When tetragonal TiFeSbO₆ (P4₂nm) is calculated with r2SCAN+U, the largest local moment is 4.04 μB, the magnetization is 0.00 T and the energetic preference for ferromagnetism over the lowest-lying alternative ordering is -10 meV per magnetic atom.
When trigonal CuCo₆Ti₅ (P-3m1) is calculated with DFT-r2SCAN, the largest local moment is 1.30 μB, the magnetization is 0.25 T, the abs((N_↑ − N_↓)/(N_↑ + N_↓)) at EF is 60 % and the energetic preference for ferromagnetism over the lowest-lying alternative ordering is 32 meV per magnetic atom.
When cubic Ga₂Ni₆Sm₃(110) surface (Im-3m) is calculated with the study of adsorption in HSE06+D4 (starting from r2SCAN's structures), the O* adsorption energy ΔE_ads (hybrid DFT, HSE06+D4) is -2.69 eV, the N* adsorption energy ΔE_ads (hybrid DFT, HSE06+D4) is -1.88 eV and the ΔE_N* − ΔE_O* at the HSE06-D4 level is 0.81 eV.
When a neutral Se vacancy in K2Sn2Se5 (C2/c) (Se-rich) is calculated with DFT-r2SCAN, the formation energy E_f is 1.1 eV.
When Sc2WC2 (C2/c) (face: (1 3 1), rich: C) is calculated with DFT-PBEsol, the γ_(131) (most stable termination, C-rich limit) is 1.79 J m⁻² and the work function of the most stable (131) termination in the C-rich limit is 3.62 eV.
We ran DFT-r2SCAN on YCoNi4 (Cmmm) and found that its mass density is 7.88 g/cm3, its E_hull (compound itself excluded from the hull) is 18 meV atom⁻¹, its E_coh is 4.82 eV atom⁻¹ and its density of states at the Fermi level is 0.72 per eV per atom.
When AgZn2GaSe4 (I-42m) is calculated with DD-r2SCANH with spin-orbit coupling, the calculated band gap is 2.1 eV.
We ran r2SCANh on tetragonal Zn₁₅HgAg₈B₈O₃₂ (I-4) and found that its heat of formation is -1.6 eV atom⁻¹.
When Ag2In2Te3S (C2) is calculated with r2SCAN with spin-orbit coupling, the overall uniaxial spin fraction at the valence band maximum in r²SCAN is 71 %, the r2SCAN spin splitting at the conduction band minimum is 8 meV, the linear-in-k spin-splitting parameter of the conduction band edge from r²SCAN is 0.72 eV Å, the proportion of Rashba-type spin texture at the CB edge calculated with r²SCAN is 91 %, the r²SCAN single-axis weight of the spin polarisation at the bottom of the conduction band is 79 % and the overall proportion of CBM spin polarization along one axis from r2SCAN is 79 %.
When cristobalite-type BAsO₄ is calculated with DFT-HSE06, the calculated band gap is 6.9 eV.
We ran G0W0 with spin-orbit coupling on trigonal Ge₂Sb₂Se₅ (P-3m1) and found that its calculated band gap is 0.4 eV.
When CsPd4Bi12 (Im-3) is calculated with r2SCAN+rVV10, the magnetic moment is 0.0 μB/atom.
We ran DFT-r2SCAN on a neutral Ag monovacancy in kesterite ZnAg₂GeS₄ (I-4) (silver chemical potential at its upper limit) and found that its formation energy E_f is 1.0 eV.
We ran r2SCAN+rVV10 on rhombohedral WNb₂Ba₄O₁₂ (R3m) and found that its K0 is 124 GPa.
When Rb4SeBr2 (I41/amd) is calculated with r2SCAN+rVV10, the mass density is 3.33 g/cm3, the E_hull (compound itself excluded from the hull) is 42 meV atom⁻¹ and the E_coh is 2.92 eV atom⁻¹.
When monoclinic CdAg₂GeTe₂S₂ (C2) is calculated with DFT-r2SCAN, the r2SCAN-calculated ε_inf is 8.66.
We ran DFT-r2SCAN on orthorhombic ScLaSrO₄(101) surface (Cmc2₁) and found that its E_surf is 1.1 J m⁻².
We ran DFT-r2SCAN on monoclinic VSc₂C₂ (C2/c) and found that its cell volume per atom is 14 Å3/atom.
We ran derived from HSE06, and from the study of doping limits (r2SCAN+rVV10, against HSE06's band edges) on orthorhombic In₂ZnCu₂S₅ (C222₁) and found that its energy span from the hole-doping limit to the electron-doping limit is 1.07 eV.
We ran band alignment in G0W0 (on r2SCAN's bands) on the (001) surface of BiScS3 (Pnma) (against: InP) and found that its ionization energy (G0W0) is 6.82 eV, its G0W0 electron affinity is 4.45 eV, its electron injection barrier from InP at the most stable face (G0W0) is 0.09 eV, its G0W0 valence band offset (hole barrier) from InP at the most stable surface is 0.84 eV and its G0W0 limiting barrier height from InP is 0.09 eV.
When CdAlAsSe (R3m) is calculated with G₀W₀@r2SCAN (with r2SCAN's spin-orbit coupling added), the calculated lowest direct energy gap at the G0W0 level including spin–orbit interaction is 2.22 eV and the lowest direct bandgap relative to the fundamental bandgap (one-shot GW with spin-orbit interaction) is 0.00 eV.
We ran r2SCAN+rVV10 on Mg2HgTe3 (Cc) and found that its heat of formation is -0.7 eV atom⁻¹.
We ran DFT-HSE06 on orthorhombic NaKTe (Pnma) and found that its calculated band gap is 2.8 eV.
We ran DFT-r2SCAN on tetragonal Hf₂Ge(211) surface (I4/mcm) and found that its vacuum work function is 4.2 eV.
When monoclinic Sc₄Te₅(001) surface (C2/m) is calculated with DFT-r2SCAN, the vacuum work function is 4.2 eV.
When telluronevskite (Bi₃TeSe₂) is calculated with rev-vdW-DF2, the magnetic moment is 0.0 μB/atom.
We ran DFT-HSE06 on Ga2SnTe (I-42d) and found that its calculated smallest direct gap is 0.57 eV, its calculated SOC-corrected band gap is 0.37 eV, its mass density is 5.33 g/cm3 and its E_hull (compound itself excluded from the hull) is 33 meV atom⁻¹.
We ran DFT-r2SCAN on monoclinic Sc₄CN(101) surface (C2/m) and found that its E_surf is 1.3 J m⁻².
We ran DFT-r2SCAN on PtS-type PtO(001) surface and found that its vacuum work function is 5.7 eV.
When hexagonal Mn₆Si₂B (P-62m) is calculated with DFT-r2SCAN, the K0 is 133 GPa.
When orthorhombic Al₃AuSc₂ (Pmm2) is calculated with r2SCAN+rVV10, the mass density is 5.58 g/cm3, the E_hull (compound itself excluded from the hull) is 44 meV atom⁻¹, the E_coh is 4.54 eV atom⁻¹ and the density of states at the Fermi level is 0.56 per eV per atom.
When the (10-10) surface of CaCoOS (P63mc) is calculated with r2SCAN+rVV10, the ionisation energy is 4.8 eV.